[DFT-r2SCAN] Be2PdSe2S [P-4m2]: density = 4.91 g cm⁻³, energy above the convex hull of competing phases = 37 meV/atom, atomization energy per atom = 4.10 eV/atom
[DFT-r2SCAN] Sc4MgPdAu9 intermetallic [I4, #79]: density = 12.78 g cm⁻³, energy above the convex hull of competing phases = 24 meV/atom, atomization energy per atom = 4.31 eV/atom, DOS at EF = 0.41 per eV per atom
[r2SCAN+rVV10] RuBe3AlB (ruthenium beryllium aluminum boride) [R3m, #160]: density = 5.18 g cm⁻³, energy above the convex hull of competing phases = -30 meV/atom, atomization energy per atom = 5.16 eV/atom
[DFT-r2SCAN] CaNiCo2O6 [Cm]: density = 4.67 g cm⁻³, energy above the convex hull of competing phases = -18 meV/atom, atomization energy per atom = 5.02 eV/atom
[r2SCAN+U] Cu2Pt2O3 (copper platinum oxide) [I41/amd, #141]: density = 9.93 g cm⁻³, energy above the convex hull of competing phases = 158 meV/atom
[r2SCAN+rVV10] Ba3P (barium phosphide) [R-3m, #166]: density = 3.41 g cm⁻³, energy above the convex hull of competing phases = 41 meV/atom, atomization energy per atom = 3.31 eV/atom, DOS at EF = 0.18 per eV per atom
[DFT-r2SCAN] SrPo3 [I4/mmm, #139]: density = 7.44 g cm⁻³, energy above the convex hull of competing phases = 207 meV/atom, DOS at EF = 0.72 per eV per atom
[DFT-r2SCAN] InSi4P [C2, #5]: density = 3.05 g cm⁻³, energy above the convex hull of competing phases = 290 meV/atom, atomization energy per atom = 3.91 eV/atom
[DFT-r2SCAN] CsAuSi2Br6 [Pa-3, #205]: density = 4.20 g cm⁻³, energy above the convex hull of competing phases = 18 meV/atom, atomization energy per atom = 3.11 eV/atom
[r2SCAN+rVV10] Sc2Sn3Te6 (scandium tin telluride) [C2/m, #12]: density = 5.76 g cm⁻³, energy above the convex hull of competing phases = 68 meV/atom, atomization energy per atom = 3.82 eV/atom
[DFT-r2SCAN] Ca4Nd2Pb2CO [P4/mmm, #123]: density = 6.00 g cm⁻³, DOS at EF = 0.074 per eV per atom
[DFT-r2SCAN] LiAgV2Te3 (lithium silver vanadium telluride) [P63mc, #186]: density = 6.15 g cm⁻³, energy above the convex hull of competing phases = 66 meV/atom, atomization energy per atom = 3.52 eV/atom
[DFT-r2SCAN] Sr2ZrTi(BO3)4 [P-1, #2]: density = 3.89 g cm⁻³, atomization energy per atom = 6.75 eV/atom
[DFT-r2SCAN] BeZrTe (beryllium zirconium telluride) [P-3m1, #164]: density = 5.87 g cm⁻³, energy above the convex hull of competing phases = 236 meV/atom, atomization energy per atom = 4.44 eV/atom, DOS at EF = 0.76 per eV per atom
[r2SCAN+rVV10] NbF4 [I4/mmm]: density = 4.29 g cm⁻³, energy above the convex hull of competing phases = 21 meV/atom, atomization energy per atom = 5.31 eV/atom; vs experiment: density = 4.13 g/cm³ (tetragonal, X-ray density)
[r2SCAN+rVV10] PbBi2Te4 [C2/c]: density = 7.43 g cm⁻³, energy above the convex hull of competing phases = 16 meV/atom, atomization energy per atom = 2.92 eV/atom; vs experiment: PbBi2Te4 (trigonal, R-3m): density = 7.93 g/cm³ (X-ray density)